DFT results

rVV10 predicts that Ge4SSe6Te (space group P3m1) (with the lattice vectors of Pt4SSe6Te) has an average DOS within approximately ±0.4 eV of the Fermi level of 0.554 states/eV per atom. PBEsol predicts that aluminium arsenate (space group C2221) (biaxially strained by -3% in the (001) plane) has an effective mass of electrons of 0.53 m_e. PBEsol predicts that LiAg9 (space group Pmmm) has a bulk modulus B0 of 103 GPa. SevenNet-l3i5 (machine-learned potential) predicts that Sn2ZnNiU2 (space group P-6m2) (biaxially strained by +2% in the (0001) plane) has a V/N of 20.6 Å^3/atom. LDA gives Cu6Ca2P5 (space group I4/mmm) (biaxially strained by -0.8% in the (001) plane) an average DOS within approximately ±0.4 eV of the Fermi level of 0.211 states/eV per atom. HISS gives GaCo2Ir2Mn2Si (space group P-4m2) (biaxially strained by +0.75% in the (001) plane) a V/N of 13.1 Å^3/atom. HSE06 predicts that SnSi5N8 (space group Pm) (under +4.5% shear between [010] and [001]) has a theoretical direct gap Eg,dir of 4.811 eV, a median energy of optical transitions of 11.11 eV, a ΔE vs. the undeformed cell of 6.548 meV atom⁻¹ and a shear stress of 4.133 GPa. DD-RSH-CAM gives Si2CN4 (space group Aea2) a theoretical electronic band gap of 7.42 eV.